Compound, System, Functional, Remark, Activation enthalpy at 298 K relative to the separated reactants on the singlet surface [kJ mol⁻¹]
gas-phase reaction Si(CH3)3(NHSi(CH3)3) + Si(CH3)(OSiH3)3 → Si(CH3)4 + Si(CH3)3(NHSi(OSiH3)3), second reactant: a molecular model of a methyl; surface modeled: a low-k organosilicate, ωB97M-V//ωB97X-D3(BJ), not checked against measurements, 225.8